First-principles data

1. ordered Mg<sub>0.5</sub>Hg<sub>0.5</sub>S, (010)-oriented film, thickness t ≈ 9 Å (ordered-cell indices), Cd substitution at the outermost Hg sites: PBEsol+U calculated electronic band gap 1.48 eV